Computed values

We ran r2SCAN+rVV10 on InSeCl [P21/c] and found that its effective mass of electrons is 0.63 m_0. We ran r2SCAN+U on F₆Li₂U [P3̄1m] and found that its effective mass of electrons is 46.00 m_0. We ran r2SCAN+U on monoclinic MnO₆V₂ and found that its effective mass of electrons is 2.20 m_0. When Ba₂GeSe₂Te₂ [P2₁/m] is calculated with r2SCAN+rVV10, the effective mass of electrons is 0.61 m_0. We ran r2SCAN meta-GGA on K₃Nb₂O₈Sm [P3̄m1] and found that its effective mass of electrons is 1.10 m_0. We ran r2SCAN+rVV10 on CsErTa6Br18 [P-31c] and found that its effective mass of electrons is 5.20 m_0. When orthorhombic H₂Sr is calculated with r2SCAN meta-GGA, the effective mass of electrons is 0.64 m_0. We ran r2SCAN meta-GGA on Ba₆Nb₂O₁₁ [P1] and found that its effective mass of electrons is 2.30 m_0. We ran r2SCAN meta-GGA on Fr2AsOF5 [I4mm] and found that its effective mass of electrons is 0.69 m_0. When C₄H₁₂N₂O₆V₂ [P2₁/c] is calculated with r2SCAN+U+rVV10, the effective mass of electrons is 5.20 m_0. We ran r2SCAN meta-GGA on BaBe2(BO3)2 [Fddd] and found that its effective mass of electrons is 0.52 m_0. We ran r2SCAN+rVV10 on Cl₈Ga₂NaTl [R3̄] and found that its effective mass of electrons is 1.10 m_0. When BaMgS₂ [P4/nmm] is calculated with r2SCAN+rVV10, the effective mass of electrons is 0.46 m_0. When Cl₈Li₂PbTh [P1̄] is calculated with r2SCAN+rVV10, the effective mass of electrons is 3.70 m_0. We ran r2SCAN meta-GGA on SnGe4O9 [C2] and found that its effective mass of electrons is 1.50 m_0. When 2H-CuInO₂ [P6₃/mmc] is calculated with r2SCAN meta-GGA, the effective mass of electrons is 0.51 m_0. We ran r2SCAN+U on ZnV2O(PO4)2 [Pnma] and found that its effective mass of electrons is 6.00 m_0. We ran r2SCAN meta-GGA on BaCdBe2Cl8 [R-3] and found that its effective mass of electrons is 1.50 m_0. We ran r2SCAN meta-GGA on AgAuSe [Cmcm] and found that its effective mass of electrons is 0.30 m_0. We ran r2SCAN+rVV10 on LiNaO₂Rb₂ [Ibam] and found that its effective mass of electrons is 0.40 m_0. We ran r2SCAN+U on ClMn₂O₄P [Pna2₁] and found that its effective mass of electrons is 0.46 m_0. When Sr2LaCu2GaO7 [Ima2] is calculated with r2SCAN meta-GGA, the effective mass of electrons is 0.97 m_0. When CsNbCl6 [C2/c] is calculated with r2SCAN+rVV10, the effective mass of electrons is 5.30 m_0. We ran r2SCAN meta-GGA on LiAgSnCl6 [P-31c] and found that its effective mass of electrons is 0.62 m_0. When Cl₇In₂RbSn₂ [Imm2] is calculated with r2SCAN+rVV10, the effective mass of electrons is 1.70 m_0. We ran r2SCAN meta-GGA on Ag₃AuS₂ [R32] and found that its effective mass of electrons is 0.53 m_0. When SSb₂Sn₂Te₄ [P3̄m1] is calculated with r2SCAN+rVV10, the effective mass of electrons is 0.17 m_0. We ran r2SCAN+rVV10 on Se₂Te [P1] and found that its effective mass of electrons is 0.21 m_0. We ran r2SCAN+rVV10 on Ba₂CsI₅ [Immm] and found that its effective mass of electrons is 0.78 m_0. We ran r2SCAN+rVV10 on K₄NpPr₃S₈ [R3̄m] and found that its effective mass of electrons is 0.59 m_0. We ran r2SCAN meta-GGA on NaRhSSe [R3m] and found that its effective mass of electrons is 0.36 m_0. When C12H12N2O4 [Cc] is calculated with r2SCAN+rVV10, the effective mass of electrons is 31.00 m_0.